Computed values

At the ωB97X-D3(BJ) level, the TS for gas-phase activation of N2H4 by MoI4 via oxidative addition to form Mo(NH2)2I4 (reaction step 1 of 2 on the singlet potential energy surface) (remark: spin-contaminated) shows a magnitude of the imaginary frequency of 262 cm-1, a total Hirshfeld charge on the first reactant's atoms of -0.26 e and a magnitude of the net spin population on the first reactant's atoms of 0.01.